First-principles data

Task: estimate the r2SCAN-D4//ωB97X-D3(BJ) result for gaseous Ti(SiCl3)Cl3 (name: trichloro(trichlorosilyl)titanium) (remark: not checked against measurements).
Answer: IP_vert 9.45 eV, adiabatic ionization energy (rearranged cation) 7.79 eV, VEA 2.30 eV, adiabatic electron affinity 2.98 eV and anion vertical electron detachment energy (VEDE) 3.27 eV

Q: What does PBE0-D3(BJ)//ωB97X-D3(BJ) give for the gas-phase dissociative ionization e⁻ + GaCl(OiPr) → Ga(OiPr)⁺ + Cl + 2 e⁻ (remark: not checked against measurements)?
A: The reaction threshold energy from thermochemistry at 0 K is 10.90 eV.